DFT results

Compound & Case & Functional & Remark & Quadrupole coupling C_Q of ¹¹⁵In [MHz] \\
\hline
amorphous InGaZnO4 of low density (5.53 g/cm³) & In atom (bonded to 5 O at 2.01 to 2.22 Å), defect-free, quenched sample 4 & HSE06 on r2SCAN geometries & such values missed their lab check, which had only other elements; a learned potential made the glass; the sign means little, as η is near 1 & -284 \\